DFT results

Q: What does GW (G0W0 from r2SCAN) give for monoclinic SrBi2O4 (strontium bismuth oxide) in C2/m?
A: The computed E_gap is 3.75 eV.

Q: What does PET-OMat-S (machine-learned potential) give for tetragonal Sc-Cr-Pt compound Sc2CrPt9 in P4/mmm?
A: The compression modulus is 194 GPa.